First-principles data

When N2Te3O (Cc) is calculated with r2SCAN+D3(BJ) (remark: without LO-TO splitting), the highest zone-center phonon is 768 cm⁻¹.
We ran PET-OMAD-S (machine-learned potential) on Tl2SBr2Cl4 (I4/mmm) and found that its elastic Debye temperature is 151.9 K.
When InAl2NAs2 (Cm) (12 GPa) is calculated with HSE06, the volume is 17.3 Å³ per atom.
When Mg3RhGa2 (Immm) is calculated with optB86b-vdW (remark: doubtful: it includes the strain energy of another functional's geometry), the formation energy is -0.34 eV per atom.